## splitting of chemisorbed HCl into chlorine and hydrogen adatoms on Mo(110) pre-covered by chlorine at 8.9 atoms/nm², A = 1.12 nm²
RPBE//rev-vdW-DF2 results
remark: the barrier may be too high, as the path starts above the reactants' lowest state; the layer rearranges into a higher form than its reference, and a lower one may exist
forward barrier Ea,fwd, referenced to the adsorbed reactant: 1.34 eV
transition-state energy referenced to the vapor-phase reactant: 1.41 eV

## CH3C(CH2)CH3(ads) → CH3C(CH)CH3(ads) + H(ads) on the Ir(111) surface
r2SCAN+rVV10//rev-vdW-DF2 results
remark: the same calculation in rev-vdW-DF2 missed its lab check
forward barrier Ea,fwd, referenced to the adsorbed reactant: 0.18 eV
transition-state energy referenced to the vapor-phase reactant: -1.38 eV

## CHOH(ads) → HCO(ads) + H(ads) on the Ru(10-15) surface
RPBE//rev-vdW-DF2 results
forward barrier Ea,fwd, referenced to the adsorbed reactant: 0.80 eV

## reaction Al(acac)(CH3)* → Al(acac)* + CH3* on Rh(211), acac: acetylacetonate
RPBE//rev-vdW-DF2 results
forward barrier Ea,fwd, referenced to the adsorbed reactant: 0.08 eV